Simulation summary

## CeEuNbO$_{6}$Sr [P$\bar{1}$]
r²SCAN+U results
calculated least direct gap: 0.36 eV